Computed values

TiO2 with a rutile-type crystal structure, (001) film at 0% biaxial strain, space group P42/mnm, the ideal rutile cell's axes a ≤ b | r2SCAN+rVV10 (remark: this method missed its lab check; r2SCAN+rVV10 missed a lab check of how strain shifts anatase's soft mode; undoped rutile TiO2 comes out much too soft) | soft phonon frequency for polarization along a: 111 cm⁻¹ | soft-mode wavenumber along b: 111 cm⁻¹ | frequency of the c-polarised soft phonon: 106 cm⁻¹ | ratio of the soft-mode dielectric strength to the ionic permittivity along a: 0.99 | fractional soft-mode contribution to ε_ion along b: 0.99 | fractional soft-mode contribution to ε_ion along c: 1
perovskite-type SrTiO3 in which germanium replaces 1 of the titanium atoms in 4 formula units, stress-free, space group P4/m, pseudocubic axes a ≤ b ≤ c | LDA (remark: the same calculation in r2SCAN+rVV10 missed its lab check; omits the quantum motion that keeps real SrTiO3 non-polar) | soft phonon frequency for polarization along a: 104 cm⁻¹ | soft-mode wavenumber along b: 104 cm⁻¹ | frequency of the c-polarised soft phonon: 139 cm⁻¹ | ratio of the soft-mode dielectric strength to the ionic permittivity along a: 0.47 | fractional soft-mode contribution to ε_ion along b: 0.47 | fractional soft-mode contribution to ε_ion along c: 0.66
KTaO3 perovskite, (001) film at 0% biaxial strain, space group Pm-3m, pseudocubic axes a ≤ b | r2SCAN+rVV10 (remark: this method missed its lab check; r2SCAN+rVV10 missed a lab check of how strain shifts anatase's soft mode; the soft mode is very sensitive to the pseudopotentials) | soft phonon frequency for polarization along a: 87 cm⁻¹ | soft-mode wavenumber along b: 87 cm⁻¹ | frequency of the c-polarised soft phonon: 89 cm⁻¹ | ratio of the soft-mode dielectric strength to the ionic permittivity along a: 0.96 | fractional soft-mode contribution to ε_ion along b: 0.96 | fractional soft-mode contribution to ε_ion along c: 0.95
anatase-type TiO2 with Sn occupying 1 of the Ti sites in 8 formula units, (001) film at +2% biaxial strain, space group P-42m, the ideal anatase cell's axes a ≤ b | LDA (remark: the same calculation in r2SCAN+rVV10 missed its lab check; functionals disagree on whether it's polar; r2SCAN+rVV10 missed a lab check of how strain shifts anatase's soft mode) | soft phonon frequency for polarization along a: 91 cm⁻¹ | soft-mode wavenumber along b: 91 cm⁻¹ | frequency of the c-polarised soft phonon: 310 cm⁻¹ | ratio of the soft-mode dielectric strength to the ionic permittivity along a: 0.44 | fractional soft-mode contribution to ε_ion along b: 0.44 | fractional soft-mode contribution to ε_ion along c: 0.27
Ruddlesden-Popper phase Ca3Sn2O7, stress-free, space group Cmc21, the ideal Ruddlesden-Popper cell's axes a ≤ b | PBEsol (remark: the same calculation in r2SCAN+rVV10 missed its lab check) | soft phonon frequency for polarization along a: 173 cm⁻¹ | soft-mode wavenumber along b: 173 cm⁻¹ | frequency of the c-polarised soft phonon: 94 cm⁻¹ | ratio of the soft-mode dielectric strength to the ionic permittivity along a: 0.16 | fractional soft-mode contribution to ε_ion along b: 0.16 | fractional soft-mode contribution to ε_ion along c: 0.12
perovskite KNbO3, (001) film at +3% biaxial strain, space group Amm2, pseudocubic axes a ≤ b | r2SCAN+rVV10 (remark: this method missed its lab check; the cell is polar, so this may be a frozen ferroelectric's response; r2SCAN+rVV10 missed a lab check of how strain shifts anatase's soft mode) | soft phonon frequency for polarization along a: 303 cm⁻¹ | soft-mode wavenumber along b: 303 cm⁻¹ | frequency of the c-polarised soft phonon: 199 cm⁻¹ | ratio of the soft-mode dielectric strength to the ionic permittivity along a: 0.36 | fractional soft-mode contribution to ε_ion along b: 0.35 | fractional soft-mode contribution to ε_ion along c: 0.84
perovskite SrHfO3 with 1 Al and 1 Nb both substituting for Hf per 8 formula units, lowest arrangement found, stress-free, space group P-1, pseudocubic axes a ≤ b ≤ c | LDA (remark: the same calculation in r2SCAN+rVV10 missed its lab check) | soft phonon frequency for polarization along a: 63 cm⁻¹ | soft-mode wavenumber along b: 63 cm⁻¹ | frequency of the c-polarised soft phonon: 63 cm⁻¹ | ratio of the soft-mode dielectric strength to the ionic permittivity along a: 0.14 | fractional soft-mode contribution to ε_ion along b: 0.32 | fractional soft-mode contribution to ε_ion along c: 0.16
TiO2 with a rutile-type crystal structure, (101) film strained 25% of the way to the lattice of RhO2, space group P21/c, the ideal rutile cell's axes | PBEsol (remark: the same calculation in r2SCAN+rVV10 missed its lab check; its symmetry isn't settled; r2SCAN+rVV10 missed a lab check of how strain shifts anatase's soft mode; undoped rutile TiO2 comes out much too soft) | soft phonon frequency for polarization along a: 68 cm⁻¹ | soft-mode wavenumber along b: 98 cm⁻¹ | frequency of the c-polarised soft phonon: 68 cm⁻¹ | ratio of the soft-mode dielectric strength to the ionic permittivity along a: 0.12 | fractional soft-mode contribution to ε_ion along b: 0.96 | fractional soft-mode contribution to ε_ion along c: 0.96
cell of 16 MgO formula units in the NaCl structure with 4 Be substituting for Mg, one quasi-random cell, (001) film clamped to the lattice of VN, space group P1, pseudocubic axes a ≤ b | PBEsol (remark: the same calculation in r2SCAN+rVV10 missed its lab check; r2SCAN+rVV10 missed a lab check of how strain shifts anatase's soft mode) | soft phonon frequency for polarization along a: 395 cm⁻¹ | soft-mode wavenumber along b: 165 cm⁻¹ | frequency of the c-polarised soft phonon: 241 cm⁻¹ | ratio of the soft-mode dielectric strength to the ionic permittivity along a: 0.12 | fractional soft-mode contribution to ε_ion along b: 0.10 | fractional soft-mode contribution to ε_ion along c: 0.16
anatase TiO2 with 1 Ga for Ti and 1 Ta for Ti in 16 formula units, lowest arrangement found, stress-free, space group Pmm2, the ideal anatase cell's axes a ≤ b | LDA (remark: the same calculation in r2SCAN+rVV10 missed its lab check) | soft phonon frequency for polarization along a: 247 cm⁻¹ | soft-mode wavenumber along b: 248 cm⁻¹ | frequency of the c-polarised soft phonon: 333 cm⁻¹ | ratio of the soft-mode dielectric strength to the ionic permittivity along a: 0.53 | fractional soft-mode contribution to ε_ion along b: 0.65 | fractional soft-mode contribution to ε_ion along c: 0.34
rutile TiO2 with 4 interstitial H and 1 Ti vacancy in 16 formula units, lowest arrangement found, stress-free, space group C2/m, the ideal rutile cell's axes a ≤ b | LDA (remark: the same calculation in r2SCAN+rVV10 missed its lab check; functionals disagree on whether it's polar; undoped rutile TiO2 comes out much too soft) | soft phonon frequency for polarization along a: 160 cm⁻¹ | soft-mode wavenumber along b: 160 cm⁻¹ | frequency of the c-polarised soft phonon: 77 cm⁻¹ | ratio of the soft-mode dielectric strength to the ionic permittivity along a: 0.31 | fractional soft-mode contribution to ε_ion along b: 0.31 | fractional soft-mode contribution to ε_ion along c: 0.37
perovskite SrTiO3 with 1 Ba for Sr in 4 formula units, (001) film at -2% biaxial strain, space group Cmm2, pseudocubic axes a ≤ b | LDA (remark: the same calculation in r2SCAN+rVV10 missed its lab check; for one orientation of the dopants; the cell is polar, so this may be a frozen ferroelectric's response; r2SCAN+rVV10 missed a lab check of how strain shifts anatase's soft mode; omits the quantum motion that keeps real SrTiO3 non-polar) | soft phonon frequency for polarization along a: 160 cm⁻¹ | soft-mode wavenumber along b: 78 cm⁻¹ | frequency of the c-polarised soft phonon: 95 cm⁻¹ | ratio of the soft-mode dielectric strength to the ionic permittivity along a: 0.41 | fractional soft-mode contribution to ε_ion along b: 0.20 | fractional soft-mode contribution to ε_ion along c: 0.29
TiO2:Gd (rutile, 2 Gd_Ti + 1 V_O in 8 f.u.), lowest arrangement found, stress-free, space group C2, the ideal rutile cell's axes a ≤ b | r2SCAN+rVV10 (remark: this method missed its lab check; undoped rutile TiO2 comes out much too soft) | soft phonon frequency for polarization along a: 249 cm⁻¹ | soft-mode wavenumber along b: 249 cm⁻¹ | frequency of the c-polarised soft phonon: 93 cm⁻¹ | ratio of the soft-mode dielectric strength to the ionic permittivity along a: 0.22 | fractional soft-mode contribution to ε_ion along b: 0.22 | fractional soft-mode contribution to ε_ion along c: 0.26
perovskite CaHfO3, (111) film at -2% biaxial strain, space group P21/c, pseudocubic axes a ≤ b ≤ c | LDA (remark: the same calculation in r2SCAN+rVV10 missed its lab check; r2SCAN+rVV10 missed a lab check of how strain shifts anatase's soft mode) | soft phonon frequency for polarization along a: 89 cm⁻¹ | soft-mode wavenumber along b: 197 cm⁻¹ | frequency of the c-polarised soft phonon: 197 cm⁻¹ | ratio of the soft-mode dielectric strength to the ionic permittivity along a: 0.23 | fractional soft-mode contribution to ε_ion along b: 0.14 | fractional soft-mode contribution to ε_ion along c: 0.14
(001)-oriented TiO2/SnO2 superlattice in the rutile structure, 1 and 1 cation planes in turn, stress-free, space group Cmm2, the ideal rutile cell's axes a ≤ b | r2SCAN+rVV10 (remark: this method missed its lab check; the cell is polar, so this may be a frozen ferroelectric's response; undoped rutile TiO2 comes out much too soft) | soft phonon frequency for polarization along a: 247 cm⁻¹ | soft-mode wavenumber along b: 247 cm⁻¹ | frequency of the c-polarised soft phonon: 124 cm⁻¹ | ratio of the soft-mode dielectric strength to the ionic permittivity along a: 0.31 | fractional soft-mode contribution to ε_ion along b: 0.31 | fractional soft-mode contribution to ε_ion along c: 0.63
SrTiO3 perovskite, (111) film clamped to the lattice of SrVO3, space group P-1, pseudocubic axes a ≤ b ≤ c | LDA (remark: the same calculation in r2SCAN+rVV10 missed its lab check; r2SCAN+rVV10 missed a lab check of how strain shifts anatase's soft mode; omits the quantum motion that keeps real SrTiO3 non-polar) | soft phonon frequency for polarization along a: 104 cm⁻¹ | soft-mode wavenumber along b: 104 cm⁻¹ | frequency of the c-polarised soft phonon: 119 cm⁻¹ | ratio of the soft-mode dielectric strength to the ionic permittivity along a: 0.57 | fractional soft-mode contribution to ε_ion along b: 0.60 | fractional soft-mode contribution to ε_ion along c: 0.85
(110)-oriented TiO2/ZrO2 superlattice in the rutile structure, 3 and 1 cation planes in turn, stress-free, space group Pm, the ideal rutile cell's axes a ≤ b | r2SCAN+rVV10 (remark: this method missed its lab check; the rutile cell can't hold a distortion that may lower it; functionals give different space groups; the cell is polar, so this may be a frozen ferroelectric's response; undoped rutile TiO2 comes out much too soft) | soft phonon frequency for polarization along a: 131 cm⁻¹ | soft-mode wavenumber along b: 131 cm⁻¹ | frequency of the c-polarised soft phonon: 74 cm⁻¹ | ratio of the soft-mode dielectric strength to the ionic permittivity along a: 0.66 | fractional soft-mode contribution to ε_ion along b: 0.66 | fractional soft-mode contribution to ε_ion along c: 0.33
perovskite SrTiO3 with 4 Ca for Sr in 8 formula units, one quasi-random cell, (001) film at -2% biaxial strain, space group P42mc, pseudocubic axes a ≤ b | r2SCAN+rVV10 (remark: this method missed its lab check; the perovskite cell's tilts and polarity may come from its cation order; for one orientation of the dopants; the cell is polar, so this may be a frozen ferroelectric's response; r2SCAN+rVV10 missed a lab check of how strain shifts anatase's soft mode; omits the quantum motion that keeps real SrTiO3 non-polar) | soft phonon frequency for polarization along a: 87 cm⁻¹ | soft-mode wavenumber along b: 87 cm⁻¹ | frequency of the c-polarised soft phonon: 43 cm⁻¹ | ratio of the soft-mode dielectric strength to the ionic permittivity along a: 0.26 | fractional soft-mode contribution to ε_ion along b: 0.26 | fractional soft-mode contribution to ε_ion along c: 0.45
rutile TiO2 with 3 Hf for Ti in 8 formula units, one quasi-random cell, stress-free, space group Imm2, the ideal rutile cell's axes a ≤ b | LDA (remark: the same calculation in r2SCAN+rVV10 missed its lab check; the cell is polar, so this may be a frozen ferroelectric's response; undoped rutile TiO2 comes out much too soft) | soft phonon frequency for polarization along a: 171 cm⁻¹ | soft-mode wavenumber along b: 171 cm⁻¹ | frequency of the c-polarised soft phonon: 97 cm⁻¹ | ratio of the soft-mode dielectric strength to the ionic permittivity along a: 0.47 | fractional soft-mode contribution to ε_ion along b: 0.47 | fractional soft-mode contribution to ε_ion along c: 0.14
anatase TiO2 with 2 Y for Ti and 2 interstitial H in 8 formula units, lowest arrangement found, stress-free, space group P1, the ideal anatase cell's axes a ≤ b | r2SCAN+rVV10 (remark: this method missed its lab check; the anatase cell is partly reconstructed) | soft phonon frequency for polarization along a: 77 cm⁻¹ | soft-mode wavenumber along b: 42 cm⁻¹ | frequency of the c-polarised soft phonon: 238 cm⁻¹ | ratio of the soft-mode dielectric strength to the ionic permittivity along a: 0.19 | fractional soft-mode contribution to ε_ion along b: 0.17 | fractional soft-mode contribution to ε_ion along c: 0.16
rock-salt MgO with 1 Be for Mg in 16 formula units, (111) film at 0% biaxial strain, space group R3m, pseudocubic axes a ≤ b ≤ c | PBEsol (remark: the same calculation in r2SCAN+rVV10 missed its lab check; r2SCAN+rVV10 missed a lab check of how strain shifts anatase's soft mode) | soft phonon frequency for polarization along a: 374 cm⁻¹ | soft-mode wavenumber along b: 374 cm⁻¹ | frequency of the c-polarised soft phonon: 374 cm⁻¹ | ratio of the soft-mode dielectric strength to the ionic permittivity along a: 0.13 | fractional soft-mode contribution to ε_ion along b: 0.13 | fractional soft-mode contribution to ε_ion along c: 0.13
rutile TiO2, (101) film strained 25% of the way to the lattice of SnO2, space group P1, the ideal rutile cell's axes | PBEsol (remark: the same calculation in r2SCAN+rVV10 missed its lab check; its symmetry isn't settled; r2SCAN+rVV10 missed a lab check of how strain shifts anatase's soft mode; undoped rutile TiO2 comes out much too soft) | soft phonon frequency for polarization along a: 79 cm⁻¹ | soft-mode wavenumber along b: 98 cm⁻¹ | frequency of the c-polarised soft phonon: 79 cm⁻¹ | ratio of the soft-mode dielectric strength to the ionic permittivity along a: 0.29 | fractional soft-mode contribution to ε_ion along b: 0.17 | fractional soft-mode contribution to ε_ion along c: 0.78
a (101) superlattice of rutile TiO2 and GeO2, 2 and 1 cation planes in turn, stress-free, space group P21/c, the ideal rutile cell's axes | LDA (remark: the same calculation in r2SCAN+rVV10 missed its lab check; undoped rutile TiO2 comes out much too soft) | soft phonon frequency for polarization along a: 255 cm⁻¹ | soft-mode wavenumber along b: 148 cm⁻¹ | frequency of the c-polarised soft phonon: 207 cm⁻¹ | ratio of the soft-mode dielectric strength to the ionic permittivity along a: 0.53 | fractional soft-mode contribution to ε_ion along b: 0.11 | fractional soft-mode contribution to ε_ion along c: 0.19
BaSnO3 perovskite, stress-free, space group Pm-3m, pseudocubic axes a ≤ b ≤ c | r2SCAN+rVV10 (remark: this method missed its lab check) | soft phonon frequency for polarization along a: 135 cm⁻¹ | soft-mode wavenumber along b: 135 cm⁻¹ | frequency of the c-polarised soft phonon: 136 cm⁻¹ | ratio of the soft-mode dielectric strength to the ionic permittivity along a: 0.33 | fractional soft-mode contribution to ε_ion along b: 0.33 | fractional soft-mode contribution to ε_ion along c: 0.34
cell of 16 MgO formula units in the NaCl structure with 4 Be substituting for Mg, one quasi-random cell, (001) film at 0% biaxial strain, space group P1, pseudocubic axes a ≤ b | PBEsol (remark: the same calculation in r2SCAN+rVV10 missed its lab check; r2SCAN+rVV10 missed a lab check of how strain shifts anatase's soft mode) | soft phonon frequency for polarization along a: 383 cm⁻¹ | soft-mode wavenumber along b: 383 cm⁻¹ | frequency of the c-polarised soft phonon: 424 cm⁻¹ | ratio of the soft-mode dielectric strength to the ionic permittivity along a: 0.08 | fractional soft-mode contribution to ε_ion along b: 0.10 | fractional soft-mode contribution to ε_ion along c: 0.06
Ruddlesden-Popper phase Sr5Ti4O13, stress-free, space group Ccc2, the ideal Ruddlesden-Popper cell's axes a ≤ b | PBEsol (remark: the same calculation in r2SCAN+rVV10 missed its lab check; functionals disagree on whether it's polar; the soft mode is very sensitive to the pseudopotentials; the cell is polar, so this may be a frozen ferroelectric's response) | soft phonon frequency for polarization along a: 27 cm⁻¹ | soft-mode wavenumber along b: 27 cm⁻¹ | frequency of the c-polarised soft phonon: 169 cm⁻¹ | ratio of the soft-mode dielectric strength to the ionic permittivity along a: 0.68 | fractional soft-mode contribution to ε_ion along b: 0.68 | fractional soft-mode contribution to ε_ion along c: 0.20
(101)-oriented TiO2/ZrO2 superlattice in the rutile structure, 2 and 1 cation planes in turn, stress-free, space group P21/c, the ideal rutile cell's axes | PBEsol (remark: the same calculation in r2SCAN+rVV10 missed its lab check; the rutile cell can't hold a distortion that may lower it; undoped rutile TiO2 comes out much too soft) | soft phonon frequency for polarization along a: 169 cm⁻¹ | soft-mode wavenumber along b: 58 cm⁻¹ | frequency of the c-polarised soft phonon: 72 cm⁻¹ | ratio of the soft-mode dielectric strength to the ionic permittivity along a: 0.30 | fractional soft-mode contribution to ε_ion along b: 0.40 | fractional soft-mode contribution to ε_ion along c: 0.37
anatase TiO2 with 1 Ca for Ti and 2 F for O in 16 formula units, lowest arrangement found, stress-free, space group P-4m2, the ideal anatase cell's axes a ≤ b | r2SCAN+rVV10 (remark: this method missed its lab check) | soft phonon frequency for polarization along a: 251 cm⁻¹ | soft-mode wavenumber along b: 251 cm⁻¹ | frequency of the c-polarised soft phonon: 317 cm⁻¹ | ratio of the soft-mode dielectric strength to the ionic permittivity along a: 0.45 | fractional soft-mode contribution to ε_ion along b: 0.45 | fractional soft-mode contribution to ε_ion along c: 0.44
Ga-doped anatase TiO2 with 1 Ga on the Ti sublattice and 1 H at interstitial sites per 16 f.u., lowest arrangement found, stress-free, space group P1, the ideal anatase cell's axes a ≤ b | LDA (remark: the same calculation in r2SCAN+rVV10 missed its lab check) | soft phonon frequency for polarization along a: 251 cm⁻¹ | soft-mode wavenumber along b: 245 cm⁻¹ | frequency of the c-polarised soft phonon: 341 cm⁻¹ | ratio of the soft-mode dielectric strength to the ionic permittivity along a: 0.52 | fractional soft-mode contribution to ε_ion along b: 0.49 | fractional soft-mode contribution to ε_ion along c: 0.43
TiO2 with a rutile-type crystal structure, (111) film clamped to the lattice of RuO2, space group C2/m, the ideal rutile cell's axes a ≤ b | r2SCAN+rVV10 (remark: this method missed its lab check; r2SCAN+rVV10 missed a lab check of how strain shifts anatase's soft mode; undoped rutile TiO2 comes out much too soft) | soft phonon frequency for polarization along a: 127 cm⁻¹ | soft-mode wavenumber along b: 127 cm⁻¹ | frequency of the c-polarised soft phonon: 63 cm⁻¹ | ratio of the soft-mode dielectric strength to the ionic permittivity along a: 0.64 | fractional soft-mode contribution to ε_ion along b: 0.64 | fractional soft-mode contribution to ε_ion along c: 0.69
perovskite-type SrTiO3 in which calcium replaces 1 of the strontium atoms in 8 formula units, stress-free, space group P1, pseudocubic axes a ≤ b ≤ c | r2SCAN+rVV10 (remark: this method missed its lab check; functionals disagree on whether it's polar; the cell is polar, so this may be a frozen ferroelectric's response; omits the quantum motion that keeps real SrTiO3 non-polar) | soft phonon frequency for polarization along a: 57 cm⁻¹ | soft-mode wavenumber along b: 57 cm⁻¹ | frequency of the c-polarised soft phonon: 43 cm⁻¹ | ratio of the soft-mode dielectric strength to the ionic permittivity along a: 0.18 | fractional soft-mode contribution to ε_ion along b: 0.16 | fractional soft-mode contribution to ε_ion along c: 0.32
Ruddlesden-Popper Sr3Ti2O7 with 2 Al for Ti and 1 O vacancy in 2 formula units, lowest arrangement found, stress-free, space group Cmmm, the ideal Ruddlesden-Popper cell's axes a ≤ b | r2SCAN+rVV10 (remark: this method missed its lab check) | soft phonon frequency for polarization along a: 192 cm⁻¹ | soft-mode wavenumber along b: 192 cm⁻¹ | frequency of the c-polarised soft phonon: 203 cm⁻¹ | ratio of the soft-mode dielectric strength to the ionic permittivity along a: 0.18 | fractional soft-mode contribution to ε_ion along b: 0.18 | fractional soft-mode contribution to ε_ion along c: 0.39